Computed values

Compound	Space group	System	Theory	Result
tantalum diselenide (TaSe₂)	-	two-dimensional structure, on the lattice of TaS2	DFT-LDA	average DOS within approximately ±0.2 eV of the Fermi level 0.933 states/eV per atom
tetragonal indium silver oxide (InAgO)	P4/mmm	on the lattice of InNaO	WC	average DOS within approximately ±0.2 eV of the Fermi level 0.260 states/eV per atom; Fermi velocity averaged over the Fermi surface 5.524 10⁵ m/s